First-principles data

formula & case & method & remark & segregation energy at the most favourable site relative to the corresponding bulk RuAl site, negative if bound [eV] \\
\hline
Ti_Ru substitution at the Σ3 (112)[1-10] STGB in CsCl-type RuAl & solute coverage 1.15 atoms/nm² & r²SCAN & not checked against measurements & -0.82 \\